First-principles data

trigonal As1 Bi1 Ga1 P1 (space group #156) by PBE+D3(BJ) → calculated VBM–CBM gap 0.00 eV